ordered Mg0.4Hg0.2Zn0.4Te(11-20) slab (R3m), 9.0 Å thick; PET-OMat-S (machine-learned potential); specific surface energy: 0.21 J m⁻²
FePd(11-20) slab (R-3m), 6.8 Å thick; SevenNet-0 (machine-learned potential); specific surface energy: 2.03 J m⁻²
alpha-quartz beryllium difluoride(0001) slab (P3121), 5.3 Å thick; DFT-PBE; specific surface energy: 0.77 J m⁻²
scheelite-type yttrium chromate(V), (001) slab, 5.6 Å thick; DFT-PBEsol; specific surface energy: 0.71 J m⁻²
Ga3Ni2(0001) slab (P-3m1), 4.9 Å thick; DFT-PBE; specific surface energy: 1.25 J m⁻²
CdAg3(0001) slab (P63/mmc), 4.7 Å thick; DFT-PBE (remark: doubtful: it includes the strain energy of another functional's geometry); specific surface energy: 0.59 J m⁻²
ZnSiBi2(11-20) slab (R3m), 4.5 Å thick; DFT-PBE; specific surface energy: 0.27 J m⁻²
MoW6(110) slab (C2/m), 8.6 Å thick; revPBE (remark: doubtful: it includes the strain energy of another functional's geometry); specific surface energy: 3.51 J m⁻²